First-principles data

[DFT (PBEsol)] In (indium metal), film, in (110) orientation,, with a thickness of about 13 Å: work function = 3.89 eV